Calculated properties

polar orthorhombic (Pca21) Hf0.5Zr0.5O2 with La on 6.25% of the cation sites and Ta on 6.25% of the cation sites (clamped to the polar phase's (001) plane at +2% biaxial strain, in its own lowest orientation, one quasi-random Hf14Zr14La2Ta2O64 cell) was studied in HSE06 on r2SCAN+rVV10 geometries (remark: not checked against measurements), where its highest filled level relative to the polar Pca21 film's (aligned at the anions) equals 0.01 eV and its lowest empty level relative to the polar Pca21 film's (aligned at the anions) equals 0.02 eV.
the transition state of the gas-phase insertion NbH3Cp2 + SiCl2 → NbH2(SiHCl2)Cp2 (singlet path) was studied in ωB97X-D3(BJ), where its magnitude of the imaginary frequency equals 157 cm-1 and its total Hirshfeld charge on the first reactant's atoms equals 0.39 e.
a 4-atom Sn cluster on TiN(111) capped by 1 ML NH occupying the N sites of the following layer (lowest form found, unreacted with the surface) was studied in RPBE (remark: the same calculation in r2SCAN+rVV10 missed its lab check; a lower flat form between the capping groups may have been missed; includes a change of depth between the clusters; an idealized termination), where its energy to split into adsorbed clusters of 2 and 2 atoms equals 2.75 eV.
Within DFT (PBEsol), t-phase HfO2 (P42/nmc) with 6.25% Mg (cation-site basis) and 3.12% compensating O vacancies (O-site basis) (clamped to the polar phase's (001) plane at -2% biaxial strain, in its own lowest orientation, one quasi-random Hf30Mg2O62 cell) (remark: not checked against measurements; the tetragonal cell is distorted, and is tetragonal only on average) is found to have a shortest edge of the pseudocubic cell of 4.923 Å, a middle edge of the pseudocubic cell of 5.099 Å and a longest edge of the pseudocubic cell of 5.157 Å.
Within LC-ωPBE-D3(BJ)/SMD//B3LYP-D4, the neutral hydrolysis of the Si-O bond in the silicon oxynitride cluster model Si(NH2)2(OH)-OSiH3 in water (3 further explicit waters, in pure water, a second alternative to the lowest path found, associative path) (remark: this method missed its lab check) is found to have a Gibbs energy barrier at 25 °C (largest rise from the reactants or any minimum reached first) of 72.0 kJ/mol.
Within ωB97X-D3(BJ), the transition state of the gas-phase oxidative addition IrCp + H2O → IrHCp(OH) (triplet path) is found to have a magnitude of the imaginary frequency of 1303 cm-1, a total Hirshfeld charge on the first reactant's atoms of 0.03 e and a net spin population on the first reactant's atoms of 1.73.
An In atom (bonded to 5 O at 2.07 to 2.25 Å) in amorphous ternary oxide containing indium and gallium in a mole ratio of 2 to 1 (defect-free, quenched sample 5) was studied in r2SCAN with semicore states (remark: such values missed their lab check, which had only other elements; a learned potential made the glass), where its quadrupole coupling C_Q of ¹¹⁵In equals 242 MHz.
Within r2SCAN ΔSCF on r2SCAN+rVV10 geometries, a C atom (in C10H12HfLaO3; bonded to H, 2 C and La; one of 10 alike) of the adsorbed product of the step Hf-O-H* + LaCp3 → Hf-O-La(C5H5)2* + CpH (earlier: HfCl4 binds at O-H and loses Cl as HCl, then H2O replaces the grafted group's Cl with OH, releasing HCl (three times)) on α-cristobalite SiO2(101) with 4.9 single silanols per nm² (coverage 0.61 per nm²) (remark: not checked against measurements; the product may have lower forms; less sure, as electrons probably drifted into a level that the hole pulls down) is found to have a core-level C 1s binding-energy shift (relative to C bonded to H, 2 C and La in gaseous LaCp3) of 0.06 eV.
Within r2SCAN+rVV10, the reaction WCl5 → WCl4* + Cl* (dissociative adsorption) on uncovered Pd(111) surface (1.05 nm² cell) (remark: its electronic state is in doubt; r2SCAN+rVV10's magnetism here may be an artefact) is found to have a W-Cl distance at the transition state (a bond that the reaction breaks) of 3.10 Å and a lower bound on the transition state's imaginary frequency of 54 cm-1.
Within r2SCAN meta-GGA, a Ga atom (bonded to 5 O; 3.87 Å from the defect) at an O vacancy (charge 0; the missing O was bonded to 3 Ga; nearest metals Ga at 1.7 Å, Ga at 2.2 Å, Ga at 2.2 Å, Ga at 3.4 Å and Ga at 3.5 Å) in amorphous ternary oxide containing indium and gallium in a mole ratio of 1 to 5 (remark: not checked against measurements; a learned potential made the glass; includes a lasting rearrangement of the glass; with the core hole its sign may differ) is found to have an initial-state Ga 1s binding-energy shift (relative to its element's mean in the defect-free film) of -0.13 eV and an initial-state Ga 1s binding-energy shift (relative to the same atom without the defect) of 0.15 eV.
The ligand transfer F* + AlH(CH3)2 → H* + AlF(CH3)2, which hands H to a top Al atom (originally bonded to 3 O and 3 F) on α-Al2O3(0001) slab with a fluorinated surface holding 15.3 F per nm² (1.37 nm² cell) was studied in HSE06-D3(BJ)//r2SCAN+rVV10 (remark: r2SCAN+rVV10 missed its lab check on barriers; a lower path may exist), where its activation barrier (from the adsorbed state) equals 1.62 eV, its transition-state energy (relative to the separated reactants) equals 1.16 eV, its reverse barrier (from an intermediate) equals 1.55 eV and its overall barrier (largest rise from any state to a later one, desorption included) equals 1.62 eV.
Within HSE06 hybrid DFT, C on B's site next to C on B's site in h-BN (P63/mmc) (at the measured lattice, charge +1, spin 1/2, about C2v symmetry, nucleus: N with 2 C at 1.39 Å and 1 B at 1.52 Å, 1.39 Å from the atom with the most spin) is found to have a principal ¹⁴N hyperfine value (smallest in size) of -9.54 MHz, a principal ¹⁴N hyperfine value (middle in size) of -10.1 MHz, a principal ¹⁴N hyperfine value (largest in size) of -19.6 MHz and a core-polarization part of the isotropic ¹⁴N hyperfine coupling of 4.70 MHz.